Computed values

We ran r2SCAN+U+rVV10 on WO3N2H4 [P3221] and found that its electron density-of-states effective mass is 11 m₀, its effective conduction band density of states (300 K) is 9.2e+20 cm⁻³, its energy separation between the two lowest conduction bands is 0.14 eV, its effective mass of holes is 2.5 m₀, its valence-band density-of-states effective mass is 2.2 m₀ and its effective DOS N$_v$ (T = 300 K) is 8.2e+19 cm⁻³.